Computed values

mBJ run on MgCdZn₂S₄ (space group P3m1, no. 156), -0.75% biaxial strain in the (0001) plane finished: effective mass of electrons = 0.30 mₑ
PBE run on Fe₃Co₂Pt (space group Imma, no. 74), +1% biaxial strain in the (001) plane, other dimensions held (remark: doubtful) finished: E_strain = 2.978 meV/atom